First-principles data

Fr3RbCuAg3 (space group Fmmm); BEEF-vdW (remark: doubtful: it includes the strain energy of another functional's geometry); Fr3RbAg4–Fr3RbCu4 mixing energy (Pmmm endmembers as reference) 1.524 meV/atom